Crystal; Symmetry; Functional; Result
HfMn; Pm-3m, No. 221; DFT (r2SCAN); "G 18 GPa; modulus of elasticity 50 GPa"
ErCl2; F-43m, No. 216; r²SCAN+D4; "mass per unit volume 5.38 g/cm³; energy above the convex hull of competing phases 116 meV per atom; density of states at the Fermi energy 0.19 per eV per atom"
NiAl7; Fm-3m, No. 225; DFT (r2SCAN); magnetic moment 0.0 μ_B/atom
ScGeSe; P4/nmm, No. 129; DFT (r2SCAN); "average surface energy of the equilibrium crystal shape 0.50 J m-2; fractional area of the dominant set of symmetry-equivalent faces on the Wulff polyhedron 53 %; equilibrium morphology flatness 1.88; elongation of the equilibrium crystal habit 1; equilibrium crystal shape (ECS) sphericity Ψ 0.87; formation energy E_f of 5 nm NPs -1.086 eV/atom"